{"compound": "AgCu2F6", "space_group": "C2/m", "method": "r2SCAN", "one-dimensional r.m.s. amplitude of vibration of silver atoms at 0 K [angstrom]": 0.042, "one-dimensional r.m.s. amplitude of vibration of copper atoms at 0 K [angstrom]": 0.043, "one-dimensional r.m.s. amplitude of vibration of fluorine atoms at 0 K [angstrom]": 0.068}
{"compound": "m-MgB12C2", "method": "r2SCAN", "one-dimensional r.m.s. amplitude of vibration of magnesium atoms at 0 K [angstrom]": 0.053, "one-dimensional r.m.s. amplitude of vibration of boron atoms at 0 K [angstrom]": 0.049, "one-dimensional r.m.s. amplitude of vibration of carbon atoms at 0 K [angstrom]": 0.046}
{"compound": "Ca3Al2N4", "space_group": "Pnna", "method": "r2SCAN", "one-dimensional r.m.s. amplitude of vibration of calcium atoms at 0 K [angstrom]": 0.049, "one-dimensional r.m.s. amplitude of vibration of aluminum atoms at 0 K [angstrom]": 0.044, "one-dimensional r.m.s. amplitude of vibration of nitrogen atoms at 0 K [angstrom]": 0.057}
{"compound": "BaCuP2O7", "space_group": "P-1", "method": "r2SCAN", "one-dimensional r.m.s. amplitude of vibration of barium atoms at 0 K [angstrom]": 0.038, "one-dimensional r.m.s. amplitude of vibration of copper atoms at 0 K [angstrom]": 0.042, "one-dimensional r.m.s. amplitude of vibration of phosphorus atoms at 0 K [angstrom]": 0.042, "one-dimensional r.m.s. amplitude of vibration of oxygen atoms at 0 K [angstrom]": 0.060}
{"compound": "Cu2V2O7", "space_group": "P-1", "method": "r2SCAN", "one-dimensional r.m.s. amplitude of vibration of copper atoms at 0 K [angstrom]": 0.044, "one-dimensional r.m.s. amplitude of vibration of vanadium atoms at 0 K [angstrom]": 0.039, "one-dimensional r.m.s. amplitude of vibration of oxygen atoms at 0 K [angstrom]": 0.062}
{"compound": "Ta5B6", "space_group": "Cmmm", "method": "r2SCAN", "one-dimensional r.m.s. amplitude of vibration of tantalum atoms at 0 K [angstrom]": 0.024, "one-dimensional r.m.s. amplitude of vibration of boron atoms at 0 K [angstrom]": 0.053}
{"compound": "BaY2ZnO5", "space_group": "Pnma", "method": "r2SCAN", "one-dimensional r.m.s. amplitude of vibration of barium atoms at 0 K [angstrom]": 0.037, "one-dimensional r.m.s. amplitude of vibration of yttrium atoms at 0 K [angstrom]": 0.034, "one-dimensional r.m.s. amplitude of vibration of zinc atoms at 0 K [angstrom]": 0.040, "one-dimensional r.m.s. amplitude of vibration of oxygen atoms at 0 K [angstrom]": 0.058}
{"compound": "Ba2Cu2NiF12", "space_group": "P-1", "method": "r²SCAN+U", "one-dimensional r.m.s. amplitude of vibration of barium atoms at 0 K [angstrom]": 0.040, "one-dimensional r.m.s. amplitude of vibration of copper atoms at 0 K [angstrom]": 0.039, "one-dimensional r.m.s. amplitude of vibration of nickel atoms at 0 K [angstrom]": 0.040, "one-dimensional r.m.s. amplitude of vibration of fluorine atoms at 0 K [angstrom]": 0.063}
{"compound": "WAlB MAB phase", "method": "r2SCAN", "one-dimensional r.m.s. amplitude of vibration of tungsten atoms at 0 K [angstrom]": 0.025, "one-dimensional r.m.s. amplitude of vibration of aluminum atoms at 0 K [angstrom]": 0.046, "one-dimensional r.m.s. amplitude of vibration of boron atoms at 0 K [angstrom]": 0.054}
{"compound": "Mg2GaSbN4", "space_group": "Pmn21", "method": "r2SCAN", "one-dimensional r.m.s. amplitude of vibration of magnesium atoms at 0 K [angstrom]": 0.049, "one-dimensional r.m.s. amplitude of vibration of gallium atoms at 0 K [angstrom]": 0.036, "one-dimensional r.m.s. amplitude of vibration of antimony atoms at 0 K [angstrom]": 0.030, "one-dimensional r.m.s. amplitude of vibration of nitrogen atoms at 0 K [angstrom]": 0.052}
{"compound": "ZnMnCr4Se8", "space_group": "F-43m", "method": "r2SCAN", "one-dimensional r.m.s. amplitude of vibration of zinc atoms at 0 K [angstrom]": 0.047, "one-dimensional r.m.s. amplitude of vibration of manganese atoms at 0 K [angstrom]": 0.047, "one-dimensional r.m.s. amplitude of vibration of chromium atoms at 0 K [angstrom]": 0.042, "one-dimensional r.m.s. amplitude of vibration of selenium atoms at 0 K [angstrom]": 0.040}
{"compound": "Dy3NiGaSe7", "space_group": "P63", "method": "r2SCAN", "one-dimensional r.m.s. amplitude of vibration of dysprosium atoms at 0 K [angstrom]": 0.037, "one-dimensional r.m.s. amplitude of vibration of nickel atoms at 0 K [angstrom]": 0.049, "one-dimensional r.m.s. amplitude of vibration of gallium atoms at 0 K [angstrom]": 0.042, "one-dimensional r.m.s. amplitude of vibration of selenium atoms at 0 K [angstrom]": 0.042}
{"compound": "Sr2CaBiN", "space_group": "P4/mmm", "method": "r²SCAN+rVV10", "one-dimensional r.m.s. amplitude of vibration of strontium atoms at 0 K [angstrom]": 0.044, "one-dimensional r.m.s. amplitude of vibration of calcium atoms at 0 K [angstrom]": 0.056, "one-dimensional r.m.s. amplitude of vibration of bismuth atoms at 0 K [angstrom]": 0.036, "one-dimensional r.m.s. amplitude of vibration of nitrogen atoms at 0 K [angstrom]": 0.062}
{"compound": "ZnTeO4", "space_group": "P2/c", "method": "r2SCAN", "one-dimensional r.m.s. amplitude of vibration of zinc atoms at 0 K [angstrom]": 0.043, "one-dimensional r.m.s. amplitude of vibration of tellurium atoms at 0 K [angstrom]": 0.028, "one-dimensional r.m.s. amplitude of vibration of oxygen atoms at 0 K [angstrom]": 0.054}
{"compound": "BaGa2Ge2O8", "space_group": "P21/c", "method": "r2SCAN", "one-dimensional r.m.s. amplitude of vibration of barium atoms at 0 K [angstrom]": 0.039, "one-dimensional r.m.s. amplitude of vibration of gallium atoms at 0 K [angstrom]": 0.039, "one-dimensional r.m.s. amplitude of vibration of germanium atoms at 0 K [angstrom]": 0.037, "one-dimensional r.m.s. amplitude of vibration of oxygen atoms at 0 K [angstrom]": 0.062}
{"compound": "BaSc2(P2O7)2", "space_group": "P-1", "method": "r2SCAN", "one-dimensional r.m.s. amplitude of vibration of barium atoms at 0 K [angstrom]": 0.044, "one-dimensional r.m.s. amplitude of vibration of scandium atoms at 0 K [angstrom]": 0.041, "one-dimensional r.m.s. amplitude of vibration of phosphorus atoms at 0 K [angstrom]": 0.041, "one-dimensional r.m.s. amplitude of vibration of oxygen atoms at 0 K [angstrom]": 0.059}
{"compound": "HfSe2", "space_group": "R-3m", "method": "r²SCAN+rVV10", "one-dimensional r.m.s. amplitude of vibration of hafnium atoms at 0 K [angstrom]": 0.035, "one-dimensional r.m.s. amplitude of vibration of selenium atoms at 0 K [angstrom]": 0.041}
{"compound": "BiAl2Se4", "space_group": "P4/nnc", "method": "r²SCAN+rVV10", "one-dimensional r.m.s. amplitude of vibration of bismuth atoms at 0 K [angstrom]": 0.037, "one-dimensional r.m.s. amplitude of vibration of aluminum atoms at 0 K [angstrom]": 0.053, "one-dimensional r.m.s. amplitude of vibration of selenium atoms at 0 K [angstrom]": 0.045}
{"compound": "CuAl3As2Se2", "space_group": "P-4m2", "method": "r2SCAN", "one-dimensional r.m.s. amplitude of vibration of copper atoms at 0 K [angstrom]": 0.054, "one-dimensional r.m.s. amplitude of vibration of aluminum atoms at 0 K [angstrom]": 0.052, "one-dimensional r.m.s. amplitude of vibration of arsenic atoms at 0 K [angstrom]": 0.041, "one-dimensional r.m.s. amplitude of vibration of selenium atoms at 0 K [angstrom]": 0.042}
{"compound": "SiB3", "space_group": "Imma", "method": "r2SCAN", "one-dimensional r.m.s. amplitude of vibration of silicon atoms at 0 K [angstrom]": 0.046, "one-dimensional r.m.s. amplitude of vibration of boron atoms at 0 K [angstrom]": 0.051}
{"compound": "La3Pd4Ge4", "space_group": "Immm", "method": "r2SCAN", "one-dimensional r.m.s. amplitude of vibration of lanthanum atoms at 0 K [angstrom]": 0.038, "one-dimensional r.m.s. amplitude of vibration of palladium atoms at 0 K [angstrom]": 0.042, "one-dimensional r.m.s. amplitude of vibration of germanium atoms at 0 K [angstrom]": 0.044}
{"compound": "matlockite-type BiOI", "method": "r²SCAN+rVV10", "one-dimensional r.m.s. amplitude of vibration of bismuth atoms at 0 K [angstrom]": 0.034, "one-dimensional r.m.s. amplitude of vibration of oxygen atoms at 0 K [angstrom]": 0.058, "one-dimensional r.m.s. amplitude of vibration of iodine atoms at 0 K [angstrom]": 0.043}
{"compound": "TaNiTe5", "space_group": "Cmcm", "method": "r²SCAN+rVV10", "one-dimensional r.m.s. amplitude of vibration of nickel atoms at 0 K [angstrom]": 0.042, "one-dimensional r.m.s. amplitude of vibration of tantalum atoms at 0 K [angstrom]": 0.030, "one-dimensional r.m.s. amplitude of vibration of tellurium atoms at 0 K [angstrom]": 0.038}
{"compound": "Ag2ScAlTe4", "space_group": "I-4", "method": "r²SCAN+rVV10", "one-dimensional r.m.s. amplitude of vibration of silver atoms at 0 K [angstrom]": 0.057, "one-dimensional r.m.s. amplitude of vibration of scandium atoms at 0 K [angstrom]": 0.053, "one-dimensional r.m.s. amplitude of vibration of aluminum atoms at 0 K [angstrom]": 0.057, "one-dimensional r.m.s. amplitude of vibration of tellurium atoms at 0 K [angstrom]": 0.046}